DFT results

The 197Au nuclear gamma resonance (NGR) spectrum of TaRh2Au in P4/mmm was studied in DFT-r2SCAN, where its Au quadrupole splitting equals -0.78 mm/s, its EFG V_zz (Au) equals -7.32 ×10²¹ V/m² and its asymmetry parameter of the electric field gradient at Au equals 0.00.
The 197Au Mössbauer spectrum of La5Au2Si2 in Cmce was studied in DFT-r2SCAN, where its Au quadrupole splitting equals 0.61 mm/s, its EFG V_zz (Au) equals 5.60 ×10²¹ V/m² and its asymmetry parameter of the electric field gradient at Au equals 0.35.
A F antisite on the N site in strontium nitride fluoride in Fd-3m was studied in r²SCAN with HSE06 band edges (remark: further charges may be stable), where its transition level ε(+2/0) measured from the VBM equals 1.85 eV and its transition level ε(+2/0) measured down from the CBM equals 0.60 eV.
CuAuGa2Te4 in I-4 was studied in r²SCAN+rVV10, where its Au NQCC (absolute value) equals 10.3 MHz and its highest zero-field quadrupole resonance frequency of the Au nuclei equals 5.13 MHz.
Within HSE06 + SOC, NaCd4P3 in R-3m is found to have an a-axis Seebeck coefficient α_a (undoped, T = 300 K) of -811 μV/K and a c-axis Seebeck coefficient α_c (undoped, T = 300 K) of -865 μV/K.
Within DFT-r2SCAN, NiIrS4 in P21/c is found to have an EFG V_zz (Ir) of 6.22 ×10²¹ V/m² and an asymmetry parameter of the electric field gradient at Ir of 0.98.
InxGa1−xN (x = 0.1875)/GaN, coherently strained to (0001)-oriented ZnO was studied in HSE06 + SOC (remark: this method failed a lab check: barrier for holes), where its hole barrier from In0.1875Ga0.8125N into GaN equals 0.095 eV.
Within r²SCAN+rVV10, the 197Au nuclear gamma resonance (NGR) spectrum of AgAuTe2S2 in P2/c is found to have an Au quadrupole splitting of 2.39 mm/s, an EFG V_zz (Au) of 22.5 ×10²¹ V/m² and an asymmetry parameter of the electric field gradient at Au of 0.15.